First-principles data

VWSiC₃ in P3m1, #156 by DFT (PBEsol) => E_form 0.23 eV atom⁻¹
CuAl₅Se₈ in F-43m, #216 by r2SCAN meta-GGA => E_form -0.91 eV atom⁻¹
Sr₅Se₂S₂Te in Immm, #71 by DFT (PBEsol) => E_form -2.01 eV atom⁻¹
MgCd3Te4 in P-43m by PET-OMat-S (machine-learned potential) => E_form -0.57 eV atom⁻¹
NbTi₂SiC₄ in P3m1, #156 by RPA@r2SCAN => E_form -0.07 eV atom⁻¹
GaAlSb₂ in P-4m2, #115, P-4m2 order with 22% unlike pairs by HSE06 hybrid DFT => E_form -0.27 eV atom⁻¹
Al₆Se₃S₂ in R-3m, #166 by PET-OMat-S (machine-learned potential) => E_form -0.41 eV atom⁻¹
RuNiAg₂Al₆ in Amm2, #38 by BEEF-vdW (remark: doubtful: it includes the strain energy of another functional's geometry) => E_form -0.21 eV atom⁻¹
Sr₃Al₃Ge₂TaO₁₄ in P321, #150 by SevenNet-0+D3(BJ) (machine-learned potential) => E_form -2.85 eV atom⁻¹
Mg₄Zn₄S₇Se in P3m1, #156 by AM05 (remark: doubtful: it includes the strain energy of another functional's geometry) => E_form -1.00 eV atom⁻¹
BaYNaSe₃ in Cmcm, #63 by r2SCAN meta-GGA => E_form -1.99 eV atom⁻¹
NS₃F in Pc, #7 by rev-vdW-DF2 => E_form -0.19 eV atom⁻¹